Formula	System	Functional	Remark	Result
bare Cu(111) surface	reaction BH3 → BH2* + H* (dissociative adsorption), periodic surface cell, 0.88 nm²	transition-state theory on RPBE//r²SCAN+rVV10	r2SCAN+rVV10 missed its lab check on barriers	log k (base 10, s⁻¹) referenced to the adsorbed state, T = 100 °C 6.2; log k (base 10, s⁻¹) referenced to the adsorbed state, T = 200 °C 7.7; log k (base 10, s⁻¹) referenced to the adsorbed state, T = 300 °C 8.7; log k (base 10, s⁻¹) referenced to the adsorbed state, T = 400 °C 9.4
bond-breaking step CHCN* → CH* + CN* on η2-CuAl(001) (b < c < a) terminated in Al/Cu	-	rev-vdW-DF2	-	C–C distance at the transition state (breaking bond) 2.29 angstrom; magnitude of the imaginary frequency at the transition state in the rigid-slab approximation 350 cm-1; Bader charge on the adsorbate in the transition state (net) -2.12 e; ZPE correction to E_a,fwd -0.10 eV